DFT results

the reaction cyclo[CH2CHCHCHCHCH]* → C6H6* + H* on Mo(321) / harmonic transition-state theory on r2SCAN+rVV10//rev-vdW-DF2 (remark: the same calculation in rev-vdW-DF2 missed its lab check on barriers) / log10 of the forward rate constant in s⁻¹ (200 °C) 11.9 / log10 of the forward rate constant in s⁻¹ (300 °C) 12.2 / log10 of the forward rate constant in s⁻¹ (400 °C) 12.4 / log10 of the backward rate constant in s⁻¹ (300 °C, per site at unit coverages) 3.7
the reaction cyclo[CH2CHCHCHCHCH]* → C6H6* + H* on Ru(10-11) / harmonic transition-state theory on rev-vdW-DF2 (remark: this method missed its lab check on barriers; the saddle is mainly another motion than the bond's breaking) / log10 of the forward rate constant in s⁻¹ (200 °C) 10.2 / log10 of the forward rate constant in s⁻¹ (300 °C) 10.6 / log10 of the forward rate constant in s⁻¹ (400 °C) 10.9 / log10 of the backward rate constant in s⁻¹ (300 °C, per site at unit coverages) 2.7